O$_4$PbSr$_2$ (space group P2$_1$/m) / GGA-PBEsol / effective mass of electrons: 0.48 m0
PRhRu (space group F-43m) / r2SCAN+SOC / calculated electronic band gap: 0.00 eV
Ba$_2$GaO$_6$Ta (space group Fm-3m) / GGA-PBEsol / volume per atom: 13.0 Å³ per atom
RuSi (space group Cmcm) / r²SCAN / volume per atom: 14.7 Å³ per atom
CsH$_6$InRu (space group P312) / RPA@r2SCAN (remark: doubtful: it includes the strain energy of another functional's geometry) / ΔH$_f$: -0.09 eV/atom
CaF$_6$HgSr (space group Imm2) / r²SCAN (remark: doubtful) / m$_h$* (harmonic average over directions): 3.555 m0
Nb3Au (space group P4/mmm) / GGA-PBEsol (remark: without LO-TO splitting) / highest Γ-point phonon frequency: 239 cm-1
Sc2In2AlN5 (space group R3m), at 8 GPa / r²SCAN / wavenumber of the lowest-lying optical phonon at the Brillouin zone centre (negative if imaginary): 92.87 cm-1 / average high-frequency dielectric constant: 7.472 / directionally averaged long-wavelength refractive index: 2.733 / birefringence n$_∥$ − n$_⊥$ relative to the optic axis: -0.034